TiSi3O8 (space group Cmmm), (100)-plane biaxial strain: -1.6%; GGA-PBEsol; longest Ti bond length in the first coordination shell: 1.912 Å; strain perpendicular to the (100) plane: 0.731 %
TiWSi4 (space group Amm2), (001)-plane biaxial strain: +0.8%; GGA-PBE; longest Ti bond length in the first coordination shell: 2.708 Å; strain perpendicular to the (001) plane: -0.604 %
Hf2Ti6CN3 (space group C2/m), -3% uniaxial strain along [100]; r²SCAN; longest Ti bond length in the first coordination shell: 2.162 Å; average transverse strain: 0.988 %
HfTi2NiSi4 (space group Pm), pressure: 5 GPa; GGA-PBEsol; longest Ti bond length in the first coordination shell: 2.810 Å; relative change in volume ΔV/V_0: -3.840 %
TiPdSi2 (space group Pmn21), +2% uniaxial strain along [100]; GGA-PBE; longest Ti bond length in the first coordination shell: 3.375 Å; average transverse strain: -0.833 %
FeB-type TiSi (space group Pnma), -1.5% uniaxial strain along [010]; GGA-PBE; longest Ti bond length in the first coordination shell: 2.787 Å; average transverse strain: 0.458 %
TiVSi4 (space group F222), pressure: 6 GPa; GGA-PBE; longest Ti bond length in the first coordination shell: 2.712 Å; relative change in volume ΔV/V_0: -3.539 %
HfWTi2O8 (space group C222), (001)-plane biaxial strain: +1%; GGA-PBEsol; longest Ti bond length in the first coordination shell: 2.038 Å; strain perpendicular to the (001) plane: -1.233 %